iron triantimonide (No. 204) by r²SCAN → magnetic moment 0.00 μB per atom
GaCa2Si3 (No. 44) by r²SCAN → phonon-limited resistivity at 300 K along the best direction in r2SCAN 23.30 μΩ cm, ratio of the highest to the lowest resistivity by direction in r2SCAN 2.02, phonon-limited resistivity at 77 K by Ziman's formula in r2SCAN 5.37 μΩ cm, rise of the phonon-limited resistivity with temperature at 300 K in r2SCAN 0.368 % per K, Drude lifetime of the electrons at 300 K in r2SCAN 8.0 fs, plasma energy in r2SCAN 4.30 eV
Tb3As2S(131) (No. 12) by r2SCAN+rVV10 → work function 3.14 eV
InPdCa (No. 62) by r2SCAN+rVV10 → shear modulus 26 GPa, Young's modulus 69 GPa